1. AlB2-type NbB2 (P6/mmm), Ru substituting for Nb, 25% Ru: WC density of states within about 0.4 eV of the Fermi level 0.326 states/eV per atom
2. NaZr$_{2}$AsTe$_{2}$ (R$\bar{3}$m): HSEsol density of states within about 0.4 eV of the Fermi level 0.238 states/eV per atom
3. 1T-VS2 (P-3m1): HSE06+D3(BJ) density of states within about 0.4 eV of the Fermi level 0.056 states/eV per atom, spin polarisation near the Fermi level 42.55 %, largest spin moment on one atom 1.137 μB
4. LuCo$_{3}$B$_{2}$ (P6/mmm): DFT-HSE06 density of states within about 0.4 eV of the Fermi level 0.250 states/eV per atom
5. NbMo$_{3}$S$_{4}$Se$_{4}$ (P$\bar{6}$m2): DFT (LDA) density of states within about 0.4 eV of the Fermi level 0.230 states/eV per atom
6. RhPt$_{2}$Cu$_{5}$ (I4/mmm): DFT-HSE06 density of states within about 0.4 eV of the Fermi level 0.548 states/eV per atom
7. Hf$_{4}$ZnInC$_{2}$ (P$\bar{6}$m2), neutral Hf$_\text{Zn}$, cell size N$_{atoms}$ = 32: DFT-HSE06 density of states within about 0.4 eV of the Fermi level 0.302 states/eV per atom
8. RuCuAl$_{4}$ (P4/mmm), neutral V$_\text{Cu}$, cell size N$_{atoms}$ = 24: DFT-PBEsol density of states within about 0.4 eV of the Fermi level 0.482 states/eV per atom
9. La$_{2}$PtGe$_{3}$ (Pmm2), Lu$_\text{La}$ (next to 10 Ge and 2 Pt), site fraction 1/8: r2SCAN+SOC density of states within about 0.4 eV of the Fermi level 0.406 states/eV per atom
10. BaRh$_{2}$P$_{2}$ (I4/mmm), Ni$_\text{Rh}$, site fraction 1/10: DFT-PBEsol density of states within about 0.4 eV of the Fermi level 0.661 states/eV per atom
11. Ba3Zr2TaO9 (P-3m1), neutral O vacancy (next to 2 Zr), 30-atom cell: DFT (LDA) density of states within about 0.4 eV of the Fermi level 0.257 states/eV per atom
12. La$_{5}$Pd$_{2}$Au (I4/mcm), neutral Au$_\text{La}$ (14-fold site), cell size N$_{atoms}$ = 32: DFT-PBEsol density of states within about 0.4 eV of the Fermi level 1.108 states/eV per atom
13. GdCo$_{2}$Si$_{2}$ (I4/mmm), neutral V$_\text{Co}$, cell size N$_{atoms}$ = 40: DFT-r2SCAN density of states within about 0.4 eV of the Fermi level 0.495 states/eV per atom, net spin moment of the cell 0.000 μB, largest spin moment on one atom 7.166 μB
14. V$_{2}$CuGa (P2$_{1}$/m): rev-vdW-DF2 density of states within about 0.4 eV of the Fermi level 0.701 states/eV per atom
15. FePtPd2Ni4 (Pmmm): DFT-PBEsol density of states within about 0.4 eV of the Fermi level 1.209 states/eV per atom, spin polarisation near the Fermi level -41.73 %, largest spin moment on one atom 3.006 μB
16. ZrTeSe (Cm): DFT-PBEsol density of states within about 0.4 eV of the Fermi level 0.341 states/eV per atom, shear modulus (Hill average) 36.86 GPa, Young's modulus (Hill average) 94.75 GPa, energy of mixing from ZrTe2 and ZrSe2 in the C2/m structure 30.16 meV/atom, Poisson's ratio (Hill average) 0.285, longitudinal speed of sound in a polycrystal 4.166 km/s
17. Fe4AlSi3 (P4/mmm): r2SCAN+rVV10 density of states within about 0.4 eV of the Fermi level 0.451 states/eV per atom
18. HfZrC$_{2}$ (P$\bar{3}$m1): r2SCAN+SOC density of states within about 0.4 eV of the Fermi level 0.131 states/eV per atom
19. CoNiAgSb$_{4}$ (C2/m): DFT-r2SCAN density of states within about 0.4 eV of the Fermi level 0.492 states/eV per atom
20. NiCuSn$_{4}$ (P4/mmm), In$_\text{Sn}$, site fraction 1/16: DFT-r2SCAN density of states within about 0.4 eV of the Fermi level 0.367 states/eV per atom
21. Zr$_{3}$Au$_{2}$In (P4/mmm), Ti$_\text{Zr}$ (next to 4 Au, 4 In and 4 Zr), site fraction 1/12: DFT-HSE06 density of states within about 0.4 eV of the Fermi level 0.737 states/eV per atom
22. Sr2CeIrO6 (P21/c): DFT-PBEsol density of states within about 0.4 eV of the Fermi level 0.488 states/eV per atom, spin polarisation near the Fermi level -21.36 %
23. Nb$_{4}$AlC$_{3}$ (P6$_{3}$/mmc), Mg$_\text{Al}$, x_Mg = 25%: DFT-PBEsol density of states within about 0.4 eV of the Fermi level 0.310 states/eV per atom
24. YPt2Al3 (P-3m1): DFT-PBEsol (remark: doubtful) density of states within about 0.4 eV of the Fermi level 0.380 states/eV per atom